Computed values

Within transition-state theory on rev-vdW-DF2//r2SCAN+rVV10, the reaction O-H* + Mn(iPr-amd)2 → O-Mn(iPr-amd)* + HiPr-amd (Mn(iPr-amd)2 = bis(N,N'-diisopropylacetamidinato)manganese) at a full inhibitor layer of (dimethylamino)trimethylsilane (bound by SiMe3(NMe2) + H* → SiC3H9* + C2H7N; 2.8 per nm²), less one molecule per cell, on a-SiO2 with an OH site density of 4.1 sites/nm² (surface cell area 1.45 nm², p = 10 Pa) (remark: not checked against measurements; crowded by its periodic images; one patch of a glass that a learned potential made; the slab has a lower form; with estimated vibrations) is found to have an Ea(from adsorbed state, 250 °C) in the Arrhenius rate law of 0.73 eV and a log10 of the surface reaction rate constant relative to the adsorbed state, k in s⁻¹, T = 250 °C of 3.2.

Within transition-state theory on rev-vdW-DF2//r2SCAN+rVV10, the reaction Ru(chd)(C6H5)* + H2 → Ru(C6H5)(H2)* + chd (with the co-reactant's H-H bond parted) on Cu2O(100) with 5.6 bridging OH per nm² (a model of copper's native oxide), carrying the product of Ru(C6H6)(chd) → C12H13Ru* + H* (by C-H scission, and then H2O leaves to the gas, taking the surface's OH with it) (surface cell area 1.43 nm², p = 10 Pa) (remark: not checked against measurements; a higher saddle may lie on the way; a lower path may exist; an unconfirmed saddle; the precursor's own reaction is doubtful; the saddle may be that of another motion; with estimated vibrations) is found to have an Ea(from adsorbed state, 250 °C) in the Arrhenius rate law of 1.28 eV, a log10 of the surface reaction rate constant relative to the adsorbed state, k in s⁻¹, T = 250 °C of -0.2, a base-10 logarithm of the reverse rate coefficient in s⁻¹ at 250 °C of 6.8 and a log10 of the reactive sticking probability at 250 °C of -13.3.

The reaction HfCpCl3 → Hf(C5H5)Cl2* + Cl* (HfCpCl3 = trichloro(cyclopentadienyl)hafnium) at a full inhibitor layer of aniline (bound by aniline → C6H6N* + ½ H2; 2.7 per nm²) on clean W(110) (surface cell area 1.48 nm², p = 10 Pa) was studied in transition-state theory on r2SCAN+rVV10 (remark: not checked against measurements; from a constrained structure, not a true saddle; the top may be a constrained point on the way into the layer; with estimated vibrations), where its Ea(from adsorbed state, 250 °C) in the Arrhenius rate law equals 0.16 eV, its log10 of the prefactor of the reaction from the adsorbed state in s⁻¹ at 250 °C equals 12.2, its log10 of the surface reaction rate constant relative to the adsorbed state, k in s⁻¹, T = 250 °C equals 10.7, its base-10 logarithm of the reverse rate coefficient in s⁻¹ at 250 °C equals 9.4 and its log10 of forward reaction events per site per second at 250 °C, disregarding the reverse reaction equals 3.3.

The reaction Ru(dmbd)(CO)2* + H2 → Ru(dmbd)(CO)2(H2) (which leaves the surface) on Ru(dmbd)(CO)2* on a-HfO2 (6.7 OH per nm²), formed via Ru(dmbd)(CO)3 → Ru(dmbd)(CO)2* + CO (surface cell area 1.19 nm², p = 10 Pa) was studied in transition-state theory on optB88-vdW//r2SCAN+rVV10 (remark: not checked against measurements; one patch of a glass that a learned potential made; the precursor's own reaction is doubtful), where its Ea(from adsorbed state, 250 °C) in the Arrhenius rate law equals 0.64 eV, its log10 of the surface reaction rate constant relative to the adsorbed state, k in s⁻¹, T = 250 °C equals 6.6, its base-10 logarithm of the reverse rate coefficient in s⁻¹ at 250 °C equals 9.7, its Arrhenius desorption energy E_des of the gaseous product, T = 250 °C equals 0.80 eV, its log10 of the desorption rate constant of the gaseous product in s⁻¹ at 250 °C equals 10.1 and its log10 of the reactive sticking probability at 250 °C equals -6.7.

The reaction MoOF3* + H2 → MoHOF2* + HF on native W oxide modelled as amorphous WO3 at an OH density of 4.1 nm⁻², after the reaction O-H* + MoOF4 → O-MoOF3* + HF (surface cell area 1.46 nm², p = 10 Pa) was studied in transition-state theory on rev-vdW-DF2//r2SCAN+rVV10 (remark: not checked against measurements; one patch of a glass that a learned potential made; the precursor's own reaction is doubtful), where its Ea(from adsorbed state, 250 °C) in the Arrhenius rate law equals 1.35 eV, its log10 of the surface reaction rate constant relative to the adsorbed state, k in s⁻¹, T = 250 °C equals -2.9, its base-10 logarithm of the reverse rate coefficient in s⁻¹ at 250 °C equals 12.1, its Arrhenius desorption energy E_des of the gaseous product, T = 250 °C equals 0.38 eV, its log10 of the desorption rate constant of the gaseous product in s⁻¹ at 250 °C equals 11.5 and its log10 of the reactive sticking probability at 250 °C equals -15.3.

The reaction [CH3O3S]* + MoCl5 → Cl* + [CH3O3S]MoCl4* at a full inhibitor layer of methanesulfonic acid (bound by MeSO3H → CH3SO3* + ½ H2; 5.6 per nm²) on TiN (100), bare (surface cell area 1.78 nm², p = 10 Pa) was studied in transition-state theory on r2SCAN+rVV10 (remark: not checked against measurements; from a constrained structure, not a true saddle; the adsorbed precursor is ionized, so this holds only at about one per cell; with estimated vibrations), where its Ea(from adsorbed state, 400 °C) in the Arrhenius rate law equals 4.41 eV, its log10 of the prefactor of the reaction from the adsorbed state in s⁻¹ at 400 °C equals 10.8 and its log10 of the surface reaction rate constant relative to the adsorbed state, k in s⁻¹, T = 400 °C equals -22.2.

The reaction O-H* + Ru(dmbd)(CO)3 → O-Ru(CO)3(dmbd·H)* (Ru(dmbd)(CO)3 = tricarbonyl(2,3-dimethylbutadiene)ruthenium) on hydroxylated rutile SnO2(110), with 4.7 terminal OH and 4.7 bridging OH per nm² (surface cell area 1.29 nm², p = 10 Pa) was studied in transition-state theory on r2SCAN+rVV10 (remark: this method missed its lab check on sticking probabilities; other bonds change too; sensitive to the slab's thickness; the saddle may be that of another motion; with estimated vibrations), where its Ea(from adsorbed state, 250 °C) in the Arrhenius rate law equals 1.13 eV, its log10 of the prefactor of the reaction from the adsorbed state in s⁻¹ at 250 °C equals 11.9, its log10 of the surface reaction rate constant relative to the adsorbed state, k in s⁻¹, T = 250 °C equals 1.0, its base-10 logarithm of the reverse rate coefficient in s⁻¹ at 250 °C equals 4.2 and its log10 of forward reaction events per site per second at 250 °C, disregarding the reverse reaction equals -7.2.

The reaction [CHO2]* + Ru(tmm)(CO)3 → [CHO2]Ru(tmm)(CO)2* + CO (Ru(tmm)(CO)3 = tricarbonyl(trimethylenemethane)ruthenium) at a full inhibitor layer of HCOOH (bound by HCOOH → CHO2* + ½ H2; 6.7 per nm²), less one molecule per cell, on clean Cu(111) (surface cell area 1.48 nm², p = 10 Pa) was studied in transition-state theory on optB88-vdW//r2SCAN+rVV10 (remark: not checked against measurements; with estimated vibrations), where its Ea(from adsorbed state, 250 °C) in the Arrhenius rate law equals 1.55 eV, its log10 of the surface reaction rate constant relative to the adsorbed state, k in s⁻¹, T = 250 °C equals -2.4, its base-10 logarithm of the reverse rate coefficient in s⁻¹ at 250 °C equals 5.2, its Arrhenius desorption energy E_des of the gaseous product, T = 250 °C equals 0.79 eV, its log10 of the desorption rate constant of the gaseous product in s⁻¹ at 250 °C equals 6.9 and its log10 of the reactive sticking probability at 250 °C equals -12.5.